According to MACE-MPA-0 (machine-learned potential), orthorhombic Bi2SiO5 (Cmc2_1, no. 36) has a volume of 15 Å^3/atom.
According to MACE-MPA-0 (machine-learned potential), neutral antisite zinc on the magnesium sublattice (site 2 of 2) in monoclinic Mg2Cd3ZnTe6 (Cm, no. 8) (36-atom simulation cell, with respect to the elemental phases) has an E_f of 0.9 eV.
At the LDA level, YRhAu2 (I4/mmm) shows a stiffness matrix element C13 of 128.7 GPa, a stiffness matrix element C33 of 226.5 GPa, a stiffness matrix element C44 of 77.14 GPa, a Poisson's ratio (Voigt–Reuss–Hill average) of 0.335, a speed of sound (longitudinal, polycrystalline) of 4.189 km/s and a transverse sound velocity vt of the polycrystalline aggregate of 2.088 km/s.
According to r²SCAN, neutral antisite gold on the platinum sublattice (next to 2 Au and 10 Pt) in tetragonal Pt8Au (I4/mmm, no. 139) (27-atom supercell, Pt-rich conditions) has an E_f of -0.2 eV.
According to HISS, a sheet of Li2HfCl6 (R-3) (3 layers) has a VBM depth below vacuum of 9.6 eV.
According to MS-PBEl, orthorhombic Au7InSn2Sb2 (Fmmm, no. 69) has a DOS near EF (about ±0.4 eV) of 0.429 states/eV per atom.
At the GGA-PBEsol level, monoclinic Ca2Rh2Zn (C2/c, no. 15) shows a wavenumber of the lowest-lying optical phonon at the Brillouin zone centre (negative if imaginary) of 59.31 1/cm.
According to GGA-PBEsol, S substituting for As in BaAg4As2 (P42/mnm) (1 in 8) has a substitutional energy of -0.7 eV.
According to GGA-PBEsol, trigonal Mg2CdHgTe4 (P3m1, no. 156) has a directionally averaged hole effective mass (harmonic mean) of 0.168 m_0, a G_VRH of 12.30 GPa, an E_VRH of 33.36 GPa, a stiffness matrix element C11 of 56.78 GPa and a stiffness matrix element C12 of 32.72 GPa.
At the optB88-vdW level, the tetragonal K2CdSnS4 (0 0 1) surface (I-42m, no. 121) (film thickness 10.1 Å) shows a VBM depth below vacuum of 5.9 eV.
At the HSE level, a neutral chlorine interstitial in tetragonal K2NaMnCl6 (I4/m, no. 87) (30-atom simulation cell, with respect to the elemental phases) (remark: doubtful: it includes the strain energy of another functional's geometry) shows an E_f of 1.6 eV.
At the r²SCAN level, Bi substituting for Cd in CdAl2SnO6 (P-3m1) (1 in 4) (remark: doubtful) shows a substitutional energy of 0.0 eV.
At the HISS level, the tetragonal WCrB2 (1 1 0) surface (I4_1md, no. 109) (film thickness 4.3 Å) shows a calculated bandgap energy of 0.0 eV.
According to MACE-MPA-0 (machine-learned potential), rhombohedral NiAgCu5 (R3m, no. 160) has a wavenumber of the lowest-lying optical phonon at the Brillouin zone centre (negative if imaginary) of 43.98 1/cm.
At the HSE level, monoclinic In4SnO8 (C2/m, no. 12) shows a calculated largest eigenvalue gap in the neighborhood of the Fermi level of 2.716 eV and a calculated energy of the lowest unoccupied state relative to the highest occupied state of 2.716 eV.
At the LAK level, Ru substituting for Al (site 1 of 4) in kyanite (Al2SiO5) (P-1) (1 in 8) (remark: doubtful) shows a calculated largest eigenvalue gap in the neighborhood of the Fermi level of 1.668 eV. In experiments on undoped Al2SiO5 (kyanite, P-1), the band gap is 9.4 eV (300 K, normal-incidence specular reflectance).